| crystal | space group | system | functional | remark | work function φ [eV] |
|---|---|---|---|---|---|
| Au5Cu3 | P4/mmm | (110) surface, 8.0 Å film | DFT-PBEsol | - | 5.07 |
| PdHg (0 0 1) surface | P2_13 | slab thickness = 13.0 Å | HSEsol+SOC | - | 4.58 |
| Pt5PdCu6 (0 0 1) surface | P2/m | slab thickness = 6.5 Å | r2SCAN+D3(BJ)-ATM | - | 5.34 |
| Ti2AgCu3 (11-20) surface | P3m1 | slab thickness = 4.0 Å | DFT (r2SCAN) | - | 3.88 |
| BaCuSi | P-6m2 | (11-20) surface, 10.3 Å film | r2SCAN+SOC | - | 2.82 |
| CaZnGe (10-10) surface | P-62m | slab thickness = 17.9 Å | HISS | - | 2.84 |
| Nb4Au (0 0 1) surface | C2/m | slab thickness = 16.2 Å | r2SCAN+rVV10 | - | 3.70 |
| LaHg2 | - | film, in (11-20) orientation,, ~8 Å thick | DFT-PBEsol | - | 3.87 |
| Co2PtNi2 | - | film, in (110) orientation,, ~7 Å thick, indexed on the ordered crystal's axes, outermost Pt replaced by Pd | DFT-PBEsol | - | 4.93 |
| In2Ga4Te3S3 | - | Sb substitutional on Te (next to 1 Ga and 2 In) in a sheet, doped with 16.7% antimony | r2SCAN+D3(BJ) | doubtful | 5.61 |
| CaLa2Zn (0 0 1) surface | Immm | slab thickness = 6.1 Å | DFT-PBEsol | - | 2.71 |
| YCu2Zn (1 0 0) surface | Pnma | slab thickness = 3.4 Å | DFT (LDA) | - | 3.53 |
| RhPt2Ni2Al5 (1 1 0) surface | P4/mmm | slab thickness = 4.2 Å | DFT (r2SCAN) | - | 4.90 |
| NbV4W5 (1 1 0) surface | P4/mmm | slab thickness = 4.4 Å | vdW-DF2 | - | 4.82 |
| Ti4RuFe3 (1 1 0) surface | P4/mmm | slab thickness = 10.4 Å | DFT (r2SCAN) | - | 4.56 |
| YIr4Ga6 (0 0 1) surface | I-42m | slab thickness = 9.2 Å | DFT (r2SCAN) | - | 4.71 |
| Cu4ZnAl (0 1 0) surface | C2/m | slab thickness = 7.0 Å | r2SCAN+D3(BJ) | - | 4.43 |
| PdF4 | Fdd2 | (100) surface, 6.9 Å film | DFT (LDA) | - | 9.00 |
| Nb2W2Mo (0 1 0) surface | Fmm2 | slab thickness = 4.5 Å | r2SCAN+rVV10 | - | 4.62 |
| Nb4C2SiGe (11-20) surface | P-6m2 | slab thickness = 6.4 Å | r2SCAN+D3(BJ) | - | 3.98 |
| LaNi2GeSb (1 1 0) surface | P4/nmm | slab thickness = 6.4 Å | hybrid DFT (HSE06) | - | 3.91 |
| Zr2Ni2Sb | - | (100) film, about 10 Å thick (on the ordered crystal's own axes), with Co for the outermost Ni | hybrid DFT (HSE06) | - | 3.37 |
| Sb5Se8 (0 0 1) surface | F-43m | slab thickness = 17.5 Å | TM | doubtful: the cells may differ in a second way, such as a distortion that only some of them made, so their differences needn't come from the stated change | 4.61 |
| Ti2Au (0 0 1) surface | I4/mmm | slab thickness = 16.7 Å | DFT (r2SCAN) | - | 4.17 |
| IrRh4 (1 1 0) surface | I4/m | slab thickness = 4.2 Å | DFT (LDA) | - | 4.65 |
| dicopper tin trisulfide (0 1 0) surface | Imm2 | slab thickness = 17.1 Å | r2SCAN-L | - | 4.76 |
| LaHfGe3 | P63/mmc | (11-20) surface, 9.6 Å film | DFT-PBEsol | - | 4.13 |
| Sr2Zn3 | Cmce | (110) surface, 9.9 Å film | DFT-PBEsol | - | 2.74 |
| Ti2Ru5Al3 (1 1 0) surface | P2/m | slab thickness = 11.1 Å | hybrid DFT (HSE06) | - | 3.72 |
| MgCd2SSe2 | P3m1 | (11-20) surface, 9.7 Å film | DFT (LDA) | - | 5.20 |
| Ti4VPd3 (1 1 0) surface | P4/mmm | slab thickness = 10.2 Å | DFT (LDA) | - | 3.87 |
| Ca2PtAu (0 1 0) surface | Amm2 | slab thickness = 3.9 Å | r2SCAN+D3(BJ)-ATM | - | 2.66 |